First-principles data

DFT-LDA predicts that MnWCoNi (Fmmm) (-0.75% biaxial strain in the (001) plane) has a D(E_F) of 1.365 states/eV per atom, a strain energy per atom of 2.444 meV atom⁻¹ and an avg. in-plane stress (+ = tension) of -4.621 GPa.